Q: What does r²SCAN+rVV10 on r²SCAN geometries give for an extra In atom in organosilicate glass (SiCOH) with one methyl group to each Si (Fermi level at mid-gap) (remark: not checked against measurements; the glass is a bond-switching model)?
A: The most stable charge state is 1 e.

Task: estimate the r²SCAN result for an Co atom inserted into amorphous SiOCN containing 11% H (E<sub>F</sub> = E<sub>g</sub>/2 above the VBM) (remark: not checked against measurements; the glass is a bond-switching model).
Answer: most stable charge state 0.00 e

Q: What does DD-PBE0 on r²SCAN geometries give for interstitial K in a-SiN:H with 20 at.% H (E<sub>F</sub> = E<sub>g</sub>/2 above the VBM) (remark: not checked against measurements; the glass is a bond-switching model; the guest binds to a flaw of the glass in some cells)?
A: The most stable charge state is 1 e.

Task: estimate the r²SCAN+rVV10 on r²SCAN geometries result for Na interstitial in a-Y<sub>2</sub>O<sub>3</sub> (E<sub>F</sub> = E<sub>g</sub>/2 above the VBM) (remark: not checked against measurements; a learned potential made the glass).
Answer: most stable charge state 1 e

Task: estimate the DD-PBE0 on r²SCAN geometries result for an interstitial Zn atom in organosilicate glass (SiCOH) with one methyl per three Si atoms (E<sub>F</sub> = E<sub>g</sub>/2 above the VBM) (remark: not checked against measurements; the glass is a bond-switching model; no lower charge was tried).
Answer: most stable charge state 0.00 e

Task: estimate the HSE06 on r²SCAN geometries result for Bi_Si at the 90° Shockley partial in silicon [Fd-3m] (Burgers vector 1/6⟨112⟩, line along ⟨110⟩, glide plane (111), core structure: glide set, with the double-period reconstruction, one defect per 15.4 Å of line) (remark: not checked against measurements).
Answer: most stable charge state (at the core, Fermi level at mid-gap) 1 e and most stable charge state (in the bulk, Fermi level at mid-gap) 1 e

Q: What does r²SCAN+rVV10 on r²SCAN geometries give for an interstitial Tl impurity in hydrogenated silicon carbonitride dielectric (amorphous SiCN:H, [H] = 39 at.%) (E<sub>F</sub> = E<sub>g</sub>/2 above the VBM) (remark: not checked against measurements; the glass is a bond-switching model)?
A: The most stable charge state is 1 e.

Task: estimate the r²SCAN result for Al interstitial in a-ZrSiO<sub>4</sub> (E<sub>F</sub> = E<sub>g</sub>/2 above the VBM) (remark: not checked against measurements; a learned potential made the glass).
Answer: most stable charge state 3 e

Q: What does DD-PBE0 on r²SCAN geometries give for Sn interstitial in a-SiO<sub>2</sub> (E<sub>F</sub> = E<sub>g</sub>/2 above the VBM) (remark: not checked against measurements; a learned potential made the glass)?
A: The most stable charge state is 1 e.

Q: What does DD-PBE0 on r²SCAN geometries give for K interstitial in a-La<sub>2</sub>Si<sub>2</sub>O<sub>7</sub> (E<sub>F</sub> = E<sub>g</sub>/2 above the VBM) (remark: not checked against measurements; a learned potential made the glass)?
A: The most stable charge state is 1 e.

Q: What does r²SCAN give for Zn interstitial in a-Si<sub>3</sub>N<sub>4</sub> (E<sub>F</sub> = E<sub>g</sub>/2 above the VBM) (remark: not checked against measurements; a learned potential made the glass; no lower charge was tried; the guest binds to a flaw of the glass in some cells)?
A: The most stable charge state is 0.00 e.

Q: What does r²SCAN+rVV10 on r²SCAN geometries give for an extra K atom in amorphous fluorosilicate glass (SiOF) with 7% F (E<sub>F</sub> = E<sub>g</sub>/2 above the VBM) (remark: not checked against measurements; the glass is a bond-switching model)?
A: The most stable charge state is 1 e.

Task: estimate the HSE06 on r²SCAN geometries result for La interstitial in a-Ga<sub>2</sub>O<sub>3</sub> (E<sub>F</sub> = E<sub>g</sub>/2 above the VBM) (remark: not checked against measurements; a learned potential made the glass).
Answer: most stable charge state 3 e

Task: estimate the HSE06 on r²SCAN geometries result for Mn substituting for Ga at the As core of a 90° Shockley partial in gallium arsenide [F-43m] (Burgers vector 1/6⟨112⟩, line along ⟨110⟩, glide plane (111), core structure: glide set, with the double-period reconstruction, one defect per 16.0 Å of line) (remark: not checked against measurements).
Answer: most stable charge state (at the core, Fermi level at mid-gap) -1 e, most stable charge state (in the bulk, Fermi level at mid-gap) -1 e and transition level above the bulk valence band (0/-1, in the bulk) 0.09 eV

Task: estimate the PBEsol on r²SCAN geometries result for Mo interstitial in a-GeO<sub>2</sub> (E<sub>F</sub> = E<sub>g</sub>/2 above the VBM) (remark: not checked against measurements; a learned potential made the glass; a higher charge may be more stable).
Answer: most stable charge state 1 e

Q: What does r²SCAN give for an extra Cu atom in amorphous Ta3N5 (Fermi level at mid-gap) (remark: not checked against measurements; a learned potential made the glass)?
A: The most stable charge state is 1 e.